DFT results

PBEsol with the coupling to phonons predicts that Sc$_{4}$Nb$_{5}$C$_{4}$N$_{5}$ (No. 164) has an electronic heat capacity coefficient γ$_{el}$ of 19.65 mJ/(mol K²). PBEsol with the coupling to phonons gives Sn$_{3}$As$_{2}$Te (No. 164) an electronic heat capacity coefficient γ$_{el}$ of 11.98 mJ/(mol K²). PBEsol with the coupling to phonons predicts that HoRuB$_{2}$ (No. 62) has an electronic heat capacity coefficient γ$_{el}$ of 13.32 mJ/(mol K²). PBEsol with the coupling to phonons predicts that rock salt InSe (No. 225) has an electronic heat capacity coefficient γ$_{el}$ of 4.49 mJ/(mol K²). PBEsol with the coupling to phonons predicts that Ti$_{5}$ON$_{4}$ (No. 87) has an electronic heat capacity coefficient γ$_{el}$ of 13.57 mJ/(mol K²).